## Rh$_5$Ge$_3$ (Pbam, #55), (1 0 0) face, terminated by 2 Rh over Ge
r2SCAN results
surface energy: 1.58 J/m2

## ordered CuGa$_{0.75}$Al$_{0.25}$Se$_2$ (P1, #1), (1 1 2) face, terminated by Cu$_2$Ga$_2$Se$_4$ over Cu$_2$GaAlSe$_4$, from the bulk band edges
r2SCAN results
ionization energy: 5.11 eV

## W$_2$O$_3$(PO$_4$)$_2$ (Pnma, #62), nitrogen replacing oxygen, 4c site (0.49, 0.25, 0.11)
r2SCAN with HSE06 band edges results
remark: further charges may be stable
transition level above valence band (+3/+2): 0.82 eV
transition level below conduction band (+3/+2): 3.14 eV
transition level above valence band (+2/+1): 2.02 eV
transition level below conduction band (+2/+1): 1.93 eV
transition level above valence band (+1/-1): 2.15 eV
transition level below conduction band (+1/-1): 1.81 eV

## BiIn$_2$S$_4$ (P4/nnc, #126), (1 1 0) face, terminated by a half layer of Bi over S
r2SCAN+rVV10 results
surface energy: 0.44 J/m2

## double perovskite Sr$_2$FeReO$_6$ (I4/m, #87)
r2SCAN results
states at Fermi level with spin-orbit coupling: 0.27 per eV per atom

## alpha-Bi$_2$Ti$_4$O$_{11}$, bismuth vacancy
HSE06 results
transition level above valence band (+1/-3): 1.40 eV
transition level below conduction band (+1/-3): 2.19 eV

## Ag$_3$Sn$_2$Ge$_3$P$_6$ (I-43m, #217), (1 1 0) face, terminated by 2 Ag over Ge$_2$P$_3$ and, on the other side, terminated by Ag$_2$Sn$_2$P$_2$ over 2 Ag
r2SCAN results
mean surface energy: 0.81 J/m²
mean tensile surface stress averaged over directions: 1.0 N/m

## YbVO$_4$ (I4$_1$/amd, #141), (1 1 0) face, terminated by a half layer of O over a half layer of YbV, a half layer of O and 2 O
r2SCAN results
surface energy: 0.92 J/m2